First-principles data

1. Pbcn Hf0.5Zr0.5O2 (111) slab in vacuum (5 cation layers), bare slab biaxially strained by +1.5%, Hf and Zr on alternating cation planes, indices based on a 4.9 × 5.7 × 5.2 Å unit cell: one-shot HSE06 on r2SCAN+rVV10 orbitals and geometries (remark: not checked against measurements; it may have no barrier to the lower form; only metastable) surface energy σ (mean of both faces, relative to the equally strained crystal) 1.3 J/m^2, energy above the unstrained bulk P21/c phase 495.1 meV per cation